formula	space group	system	method	remark	calculated band gap E<sub>g</sub> [eV]
trigonal SrMgAu<sub>2</sub>Ge<sub>2</sub>	#164	-	r2SCAN+SOC	-	0.00
(010)-oriented orthorhombic Au<sub>3</sub>Ag<sub>4</sub> surface	#71	10.2 Å film	DFT (LDA)	-	0.00
tetragonal Pu<sub>2</sub>Ni<sub>2</sub>In	#127	-	hybrid DFT (HSE06)	not the ground state	0.00
orthorhombic RbKCdSi	#38	-	PBEsol+D3	doubtful: the gap is so narrow that the bands may be crossed or inverted	0.08
monoclinic Fe<sub>3</sub>Pt<sub>5</sub>CoNi	#6	-	DFT (PBEsol)	-	0.00
(100)-oriented orthorhombic Cd<sub>4</sub>HgS<sub>4</sub>Te surface	#44	6.4 Å film	r2SCAN+rVV10	-	1.15
(110)-oriented half-Heusler HfRhAs surface	#216	12.7 Å film	r2SCAN+SOC	doubtful: the gap is so narrow that the bands may be crossed or inverted	0.04
(100)-oriented tetragonal CaRh<sub>2</sub>GaGe surface	#107	10.4 Å film	SG4	-	0.00
Cu2InAlTe4	I-4	(100) surface, 9.1 Å film	HISS+SOC	-	1.85
trigonal NiSe<sub>2</sub>	#164	2D slab, 3 layers	LDA (VWN)	-	0.00
Cd2Rb2OSeS	No. 2	-	DFT (r2SCAN)	-	1.96
Ta3Nb5	Im-3m	-	DFT (r2SCAN)	-	0.00
hexagonal Ti<sub>2</sub>VS<sub>3</sub>	#182	-	DFT (r2SCAN)	-	0.00
(100)-oriented tetragonal HfZn<sub>8</sub> surface	#139	8.3 Å film	DFT (PBEsol)	-	0.00
monoclinic InGa<sub>4</sub>AlP<sub>4</sub>Sb<sub>2</sub>	#8	-	AM05	-	0.00
(0001)-oriented hexagonal Co<sub>2</sub>Sn<sub>3</sub> surface	#194	18.9 Å film	optB88-vdW	-	0.00